First-principles data

DFT-PBE predicts that InGa3N2As2 (space group Pm) has a formation enthalpy of -0.09 eV atom⁻¹.
PBE+D3(BJ) gives a selenium atom occupying a sulfur lattice site (next to 3 Mo) in Mo1 S4 Sn1 (space group P-6m2, #187) (1-in-16 replacement) a lattice parameter along the a axis of 3.374 Å, a c lattice constant of 11.91 Å, an average bond length at the dopant site (3 nearest neighbors) of 2.573 Å and a lattice volume change on a per-atom basis of 0.828 %.
DFT-PBE predicts that the (001) surface of Ge1 Zr1 (space group Fm-3m, #225) (film thickness 10.8 Å) has a workfunction of 4.29 eV.
DFT-PBEsol gives a neutral magnesium-on-titanium antisite defect (site 1 of 2) in Mg1 Ni1 O6 Ti2 (space group R3, #146) (40-atom simulation cell, with respect to the elemental phases) (remark: doubtful: the run may have ended in a false, metastable or unconverged electronic or spin state) a defect formation enthalpy ΔH<sub>f</sub> of 4.28 eV.
MACE-MPA-0 (machine-learned potential) predicts that ordered Al<sub>0.25</sub>Ga<sub>0.75</sub>Sb (space group P3m1, #156) (remark: doubtful: the cell and its end members may not have kept one structure) has a mixing enthalpy with respect to P63mc AlSb and P63mc GaSb of -1.693 meV/atom.
PBE+D3 predicts that the (100) surface of Ba1 Ga1 Li1 P2 (space group I-4m2, #119) (film thickness 4.0 Å) (remark: doubtful: it includes the strain energy of another functional's geometry) has a surface energy of 0.76 J m⁻².
PET-OMat-S+D3(BJ) (machine-learned potential) predicts that the (010) surface of Al2 Ga1 Li3 O6 (space group C2/m, #12) (film thickness 4.3 Å) has a surface energy of 2.52 J m⁻².
DFT (LDA) predicts that a (110) film of WSi2 (about 9 Å thick, with Ta for the outermost W) has a density of states within about 0.2 eV of the Fermi energy of 0.661 states/eV per atom.
DFT-r2SCAN predicts that Cd1 F16 Hg1 Mg6 (space group C2/m, #12) has a V/N of 12.0 Å^3/atom.
DFT-PBE predicts that the (110) surface of Co1 Ni1 Si2 (space group Pmc2<sub>1</sub>, #26) (film thickness 8.2 Å) has a workfunction of 4.46 eV.
DFT-PBEsol predicts that RuCoSi2 (space group P21) has a V/N of 11.9 Å^3/atom.
DFT-PBEsol gives the (11-20) surface of Ag1 Cu2 (space group P-3m1, #164) (film thickness 6.7 Å) a density of states within about 0.2 eV of the Fermi energy of 0.303 states/eV per atom.
DFT (LDA) gives a sheet of InS (space group C2/m) (3 layers) an E<sub>vac</sub> − E<sub>VBM</sub> of 5.92 eV.
PBE+D3(BJ) predicts that a chlorine atom occupying a selenium lattice site (next to 3 Ta) in S2 Se2 Sn1 Ta1 (space group P3m1, #156) (12.5% Cl doping) has a lattice parameter along the a axis of 3.592 Å, a c lattice constant of 11.89 Å, an average bond length at the dopant site (3 nearest neighbors) of 2.724 Å and a lattice volume change on a per-atom basis of 1.196 %.
DFT-PBEsol predicts that α-Ti<sub>3</sub>AlC<sub>2</sub> has a density of states within about 0.4 eV of the Fermi energy of 0.321 states/eV per atom.
PBE+D3 predicts that a gallium atom occupying a tin lattice site in 1T-SnS<sub>2</sub> (25% Ga-doped, under +1.6% (0001) epitaxial strain) has a theoretical largest energy gap near the Fermi level of 0.646 eV and a theoretical occupied-unoccupied gap of 0.000 eV. In the lab, undoped SnS2 (berndtite, P-3m1) shows a band gap of 2.1 eV.